Calculated properties

aqueous conversion of [Ce(OH)(H2O)7]²⁺ (dodecahedral, doublet) to [Ce(OH)(H2O)6]²⁺ (pentagonal bipyramidal, doublet), any H2O consumed or released counted as liquid water
functional: ωB97M-V/SMD//B3LYP-D4 with no outer waters
remark: not checked against measurements
standard Gibbs energy change at 25 °C: 1.4 kJ/mol

aqueous conversion of [ReO3Cl(H2O)2] (distorted octahedral, singlet) to [ReO3Cl] (tetrahedral, singlet), any H2O consumed or released counted as liquid water
functional: r2SCAN-D4/SMD//B3LYP-D4 with no outer waters
remark: not checked against measurements
standard Gibbs energy change at 25 °C: 7.9 kJ/mol